DFT results

formula; case; theory; electronic DOS in a window of about ±0.2 eV centered on the Fermi energy [states/eV per atom]; near-EF spin polarization [%]; highest spin moment of any atom [μ_B]
Cu5Rh; (010) thin film, approximately 7 Å thick, with Ni on the outermost Cu sites; DFT (r2SCAN); 0.879; -64.16; 0.955